DFT results

SiCN etching in water (cluster Si(CH₃)(NH₂)₂-NHSiH₃, Si-N bond broken by 2 HF), 1 M pre-complexed etchant, +3 explicit H2O, associative route by ωB97M-V/SMD//B3LYP-D4 (remark: this method missed its lab check; the change with temperature is unreliable; probably overstates the barrier, as another protonated group would leave first; ωB97M-V's Si-N barriers are far below those from measured etch rates) => free energy of activation ΔG_act (80 °C, max. rise from reactants or any prior minimum) 43.0 kJ mol⁻¹, per-bond log10 TST rate (rate in s⁻¹) for 1 M preassociated etchant at T = 80 °C 6.5
a-In-Sc-O (In:Sc = 5:1) containing an H_i defect by HSE06 (relaxed in HSE06) (remark: a learned potential made the glass; not checked against measurements; leaves out levels buried in the valence band; some of its traps are shallow in r2SCAN, and may ionise in a larger cell) => standard deviation of the occupied single-particle (Kohn-Sham) defect level across sites, hydroxyl beside two trapped electrons, q = -1 0.24 eV
amorphous oxide with a metal composition of In:Ga:Zn = 3:2:1, O atom (bonded to 2 In and 1 Ga; 2.84 Å from the defect) at an O vacancy holding two H (charge 0; as two H on metals; the missing O was bonded to 2 In and 1 Ga; nearest metals Ga at 2.0 Å, In at 2.0 Å, In at 2.2 Å, Ga at 3.2 Å and Ga at 3.4 Å) by r²SCAN (remark: not checked against measurements; a learned potential made the glass; with the core hole its sign may differ) => O 1s binding energy shift without final-state effects, relative to the O average in the defect-free film -0.48 eV, O 1s binding energy shift in the initial-state approximation, relative to the same atom without the defect -0.33 eV
beta-Ga2O3 [C2/m], Fe on Ga's site next to Zr on Ga's site, charge +1, spin 5/2, on the Ga site with 6 O at a mean 2.00 Å and the Ga site with 6 O at a mean 2.00 Å, about C1 symmetry, nucleus: O with 3 Ga at 1.87 to 2.10 Å and 1 Fe at 2.05 Å, 2.05 Å from the atom with the most spin by r2SCAN on HSE06 geometries (remark: in a test radical the isotropic part was over 25% off the all-electron value) => a_iso(¹⁷O) -11.4 MHz, ¹⁷O anisotropic HFCC A_aniso (A∥ = A_iso + 2A_aniso) -3.09 MHz
Pca2_1 Hf₀.₅Zr₀.₅O₂(111) ferroelectric capacitor with Pt(111) electrodes under short-circuit boundary conditions, 6 cation planes thick, ordered alloy, fcc Pt strained to fit the film, abrupt single-domain model, polarization counted from cubic fluorite, with Al in place of all the outermost cations and 1/2 O removed for each outermost cation at its top interface by PBEsol with a finer k-mesh on r2SCAN+rVV10 geometries (remark: not checked against measurements; an electrode reconstructed; an energy is sensitive to the k-mesh) => E_up − E_down per unit area 0.15 J/m²
ScAl [No. 221], molybdenum diffusion by exchange with a vacancy, occupying the Al lattice site, associated with a missing Al atom by r²SCAN (remark: this method missed its lab check; the whole cell distorts, so it may depend on the cell's size; an upper bound) => activation energy for diffusion with a frozen-in vacancy concentration 3.07 eV
Ru(acac)3* → Ru(acac)2* + acac* on Al-precovered Ru(0001) (13.2 Al/nm²), 1.59 nm² cell, acac: acetylacetonate by harmonic transition-state theory on RPBE//rev-vdW-DF2 (remark: the surface itself rearranges; the search may have missed a lower arrangement of the layer; DFT didn't follow the whole path; may be too fast, as any rise to the separated fragments isn't counted; the reactant is unbound in this method, so this means little) => log10 of the forward rate constant in s⁻¹ at 200 °C 11.0, log10 of the forward rate constant in s⁻¹ at 300 °C 11.4, log10 of the forward rate constant in s⁻¹ at 400 °C 11.7
ordered ZnSe₀.₂₅S₀.₇₅ [No. 215], point defect Re_{Zn}, alloy with an ordered atomic arrangement by HSE06 (remark: spin-orbit coupling matters here, and is left out; less sure for a partly filled d or f shell; a charge may not be stable; the host's gap may be too narrow) => (3+/2+) level relative to the valence band maximum 0.09 eV, (3+/2+) level's depth below the conduction band minimum 2.94 eV, (0/1-) level relative to the valence band maximum 2.99 eV, (0/1-) level's depth below the conduction band minimum 0.04 eV
α-Al2O3 [R-3c], Re on Al's site, net spin 2 μB at charge 0 and 1 μB at charge -1 by DD-r2SCAN (remark: such values missed their lab check) => relaxation energy in charge state 0, from the equilibrium geometry of charge state -1 1.25 eV, S_HR in charge state 0, from the geometry of charge state -1 17, effective vibrational quantum ħΩ at charge 0 along the generalized coordinate Q between charge states 0 and -1 63 meV, relaxation energy in charge state -1, from the equilibrium geometry of charge state 0 1.13 eV, S_HR in charge state -1, from the geometry of charge state 0 16, effective vibrational quantum ħΩ at charge -1 along the generalized coordinate Q between charge states 0 and -1 60 meV
Si–C bond breaking by OH⁻ ions in aqueous solution for SiF₃–CH₂NH₂, a cluster model of an unexposed or plasma-treated low-k dielectric film, plus 3 explicit H2O, etchant conc. 1 M, proceeding associatively on a path other than the lowest found by PBE0-D3(BJ)/SMD//B3LYP-D4 (remark: this method missed its lab check) => free energy of activation ΔG_act (25 °C, max. rise from reactants or any prior minimum) 130.2 kJ mol⁻¹
wurtzite AlN [P63mc], Zr on Al's site next to interstitial H, charge -1, spin 1/2, about Cs symmetry, nucleus: Al with 4 N at 1.83 to 1.91 Å, 5.31 Å from the atom with the most spin by HSE06 (remark: the isotropic part lacks core polarization) => a_iso(²⁷Al) 19.0 MHz, ²⁷Al anisotropic hyperfine constant b (A∥ = a + 2b) 0.93 MHz
CH₃N* on Al/Ru-terminated RuAl(110) by rev-vdW-DF2 => closest N(ads)–Al(surf) contact 1.90 Å, closest N(ads)–Ru(surf) contact 2.02 Å, adsorbate C–H bond length 1.10 Å, adsorbate C–N bond length 1.46 Å
aqueous species Hg(C₂O₄)(OH)(H₂O)⁻, distorted seesaw, singlet, ligand bound by 2 carboxyl O; ligand, in any protonation state: oxalate by ωB97M-V/SMD//B3LYP-D4 with no outer waters => E(HOMO) -9.584 eV, lowest unoccupied MO energy (orbital may be spatially diffuse) 0.285 eV, solvation energy from a continuum solvent model -332.2 kJ mol⁻¹, dipole moment about the center of mass 18.36 D
amorphous Ga-Zn mixed oxide with a molar Ga-to-Zn ratio of 5:1, Ga atom (bonded to 5 O at 1.86 to 2.13 Å) (the higher in coupling of 2 such), defect-free, melt-quenched sample 8 by HSE06 on r2SCAN geometries (remark: such values missed their lab check; a learned potential made the glass) => NQCC C_Q for Ga-71 -14.7 MHz
amorphous In-Zn mixed oxide with a molar In-to-Zn ratio of 1:3, Zn atom (bonded to 5 O; to 4 O without the defect; 3.95 Å from the defect) at an O vacancy holding two H (charge 0; as two H on metals; the missing O was bonded to 1 In and 3 Zn; nearest metals In at 2.0 Å, Zn at 2.1 Å, Zn at 2.1 Å, Zn at 2.3 Å and In at 3.3 Å) by LAK on r2SCAN geometries (remark: such values missed their lab check; a learned potential made the glass) => ⁶⁷Zn NQCC (C_Q) -22.2 MHz
HfZrO4 [Pc], Au on Hf's site, net spin 0 μB at charge -3 and 1 μB at charge -4 by r²SCAN (remark: it has rearranged away from the named sites; one charge is never the lowest (negative U); from an extrapolated curve; such barriers missed their lab check, and real ones can be far lower) => height of the crossing point above the initial-state minimum in the configuration coordinate diagram, electron capture at q = -3 0.35 eV, Marcus electron-capture barrier, q = -3 0.31 eV
hydroxylated α-cristobalite SiO₂(101) (single silanols, 4.9 OH/nm²), band of the O-H stretch of OH bonded to Hf and Si (one mode per cell) at the reacting site after the step O-Hf(OMe)3* + H2O → O-Hf(OH)(OMe)2* + MeOH (earlier: Hf(OMe)4 monomer binds at O-H and loses OMe as MeOH), supercell cross-section 1.6 nm² by PBEsol (remark: not checked against measurements; the product may have lower forms; rough, from few k-points) => IR intensity per cell summed over both in-plane directions 200 km/mol
wurtzite-type AlN(0001) capacitor with Ni-terminated NiSi₂(001) electrodes at zero bias, 8 cation planes thick, fluorite-type NiSi2 strained to fit the film, abrupt single-domain model, polarized from bottom to top, with one N vacancy in the outermost layer at the bottom interface, one per 75 Å², neutral cell, planes counted from the interface that the polarization points away from by r2SCAN+rVV10 (remark: not checked against measurements; an electrode reconstructed) => defect-induced Δ(E_band − E_F) in cation plane 1 -0.21 eV, defect-induced Δ(E_band − E_F) in cation plane 2 -0.12 eV, defect-induced Δ(E_band − E_F) in cation plane 3 -0.09 eV, defect-induced Δ(E_band − E_F) in cation plane 4 -0.08 eV, defect-induced Δ(E_band − E_F) in cation plane 5 -0.06 eV, defect-induced Δ(E_band − E_F) in cation plane 6 -0.04 eV
amorphous Ga-Zn mixed oxide with a molar Ga-to-Zn ratio of 1:2, O atom (bonded to 1 Ga and 3 Zn; 2.26 Å from the defect) at an O vacancy (charge +2; the missing O was bonded to 1 Ga and 2 Zn; nearest metals Zn at 1.7 Å, Ga at 2.6 Å, Zn at 3.1 Å, Zn at 3.2 Å and Ga at 3.3 Å) by HSE06 on r2SCAN geometries (remark: such values missed their lab check; a learned potential made the glass; the sign means little, as η is near 1) => C_Q(¹⁷O) 1.19 MHz
Co_W + H adatom pair in a suspended 2H-WSe₂ monolayer by rev-vdW-DF2 (remark: such values missed their lab check) => (1+/0) level relative to the valence band maximum 0.19 eV, (1+/0) level's depth below the conduction band minimum 1.41 eV, CTL (+1/0) w.r.t. vacuum -5.12 eV, (0/1-) level relative to the valence band maximum 1.07 eV, (0/1-) level's depth below the conduction band minimum 0.53 eV, CTL (0/-1) w.r.t. vacuum -4.24 eV
reaction Co(acac)3(g) + 2 SiH4(g) → CoSi2(s) + 9/2 C2H2(g) + 6 CO(g) + 10 H2(g), acac: acetylacetonate by ωB97M-V with measured sublimation enthalpies and rev-vdW-DF2's formation energy of the solid (remark: this method missed its lab check) => ΔH_rxn(298 K) 14.63 eV
a-SiO_x with x = 1.5 (simulation cell: Si₄₄O₆₆), one N2 molecule, lowest-energy site in one cell, centered 3 Å from the nearest atom of the pristine glass, shortest contact N–O 2.96 Å by rev-vdW-DF2 on r2SCAN+rVV10 geometries (remark: not checked against measurements; the glass is a bond-switching model; a lower site may be missing) => insertion energy (from the gas phase, negative when bound) -0.24 eV
zincblende GaAs [No. 216], point defect Crᵢ, charge state +1, 5 unpaired electrons, free-carrier scattering neglected, defect concentration 1 × 10²⁰ cm⁻³ by r2SCAN + T-matrix and Boltzmann transport (remark: this method missed its lab check on dopants that give free carriers; the defect's scattering is probably a little low; leaves out scattering by the defect's spin or reorientation) => reduction in lattice thermal conductivity at room temperature 41 %, thermal resistivity increment ΔW (300 K) 16 m K/kW
an As vacancy with added S near the interface of Al2O3 on As-terminated In0.5Ga0.5As(001), 1.1 Å into the In0.5Ga0.5As from interface 1, the upper As-terminated (001) face of In0.5Ga0.5As against Al2O3 by HISS (remark: one site in one model; shallow levels aren't counted) => q (E_VBM ≤ E_F ≤ E_CBM, In₀.₅Ga₀.₅As) 1 e
the reaction SiH3Cl* → SiH2Cl* + H* on Si-terminated NiSi2(111) precovered with 15.6 Si per nm², 1.15 nm² cell by RPBE//rev-vdW-DF2 (remark: the reactant is unbound in this method, so this means little) => activation energy (E_a) relative to the adsorbed reactant state 0.91 eV
pristine (111) facet of Al, ordered monolayer of the alkyne C14H26 (R-C≡CH → RCC* + ½ H2, R = dodecyl), molecular coverage 3.63 nm⁻², 1 per periodic cell by r2SCAN+rVV10 on rev-vdW-DF2 geometries (remark: not checked against measurements; a thicker slab binds a little more weakly) => reaction energy per molecule relative to the uncoated surface and gas-phase molecules (negative = favorable) -1.46 eV
pristine cobalt (0001) substrate, Si atom (in BrSi; bonded to Br, and to 4 Co of the surface) of reacted SiBr4 (split into BrSi (on Co) and 3 × Br (on Co)), surface coverage 1.19 nm⁻² by RPBE ΔSCF on r2SCAN+rVV10 geometries (remark: its lab check passed, but had no case like this; other products may be lower) => Si 2p3/2 core-level binding energy relative to E_F (calibrated against one experimental peak) 99.61 eV
bixbyite In₂O₃ [No. 206], (Oᵢ–Zr_{In}) defect complex, charge 0, spin 1/2, on the In site with 6 O at a mean 2.19 Å, about C1 symmetry, nucleus: In with 6 O at 2.09 to 2.22 Å, 3.8 Å from the atom with the most spin by PBEsol on HSE06 geometries (remark: this charge is never the stable one) => NQCC of ¹¹⁵In 141 MHz, Voronoi spin population of the atom 0.002 electrons
NiAl [No. 221], pair of substitutional Mn on the Al site and off-centre substitutional C on the Ni site, CsCl-type structure, 108-site supercell, pair separation 1.90 Å, lattice-site separation 2.48 Å, 3 shared host neighbors, C coordinated by 1 Ni and 3 Al by r²SCAN => nearest C–Ni separation 1.92 Å, C off-site displacement 1.18 Å
monoclinic ZrO₂(1̄11) hydroxylated to 4.5 bridged OH groups/nm², C atom (in C2H7NOZr; bonded to 3 H and N; one of 2 alike) of the adsorbed product of the step (O)2Zr(NMe2)2* + H2O → (O)2Zr(NMe2)(OH)* + HNMe2 (earlier: Zr(NMe2)4 binds at O-H and loses NMe2 as HNMe2, then the grafted group loses NMe2 as HNMe2 to another O-H), surface coverage 0.75 nm⁻² by HSE06 ΔSCF on r2SCAN+rVV10 geometries (remark: not checked against measurements; the product may have lower forms) => ΔBE C 1s vs. isolated Zr(NMe2)4 molecule (C bonded to 3 H and N, 8-atom average) -1.20 eV
4H-SiC, (V_{C}–Cl_{C}) defect complex, 4H polytype, charge +2, C1 symmetry, atom: the defect's Cl, with 4 Si as neighbours by r²SCAN => on-site IFC along the stiffest principal axis (rest of the lattice fixed) 12.0 eV/Å², middle eigenvalue of the on-site force-constant matrix with all other atoms held fixed 11.8 eV/Å², minimum principal value of the onsite force-constant tensor Φ_ii (all other atoms clamped) 9.15 eV/Å²
zinc blende polymorph of Zn₀.₆₇Mg₀.₃₃O with an anion-site Se fraction of 8.33%, fully relaxed, single Zn₃₂Mg₁₆O₄₄Se₄ SQS by r2SCAN+rVV10 => average QTAIM atomic charge of Zn 1.21 e, average QTAIM atomic charge of Mg 1.73 e, average QTAIM atomic charge of O -1.43 e, average QTAIM atomic charge of Se -0.89 e